Computed values

| compound | space group | case | functional | remark | oxygen 1s core-electron binding energy minus its value at the same site in the defect-free lattice [eV] | O 1s binding energy minus its site-averaged value in the defect-free lattice [eV] |
|---|---|---|---|---|---|---|
| monoclinic HfO2 | P21/c | Ca on Hf's site next to Nb on Hf's site, charge -1, atom: O with 1 Nb at 1.87 Å, 1 Hf at 2.10 Å and 1 Ca at 2.38 Å, 1.9 Å from the defect | PBEsol ΔSCF on r²SCAN geometries | such values missed their lab check | -0.07 | -0.31 |